Hf6MgO16Y2 (#148) was studied in HSE06, where its computed minimum direct band gap equals 5.93 eV and its computed SOC-corrected band gap equals 5.90 eV. ReRuSi2 (#225) was studied in PBEsol, where its E_form equals -0.46 eV/atom. Pd6YZr (#123) was studied in r2SCAN, where its E_form equals -0.88 eV/atom. KInSb3P (P21/m) was studied in strained cells' levels (r2SCAN, without spin-orbit coupling), where its deformation potential Ξ of the conduction band equals 3.7 eV.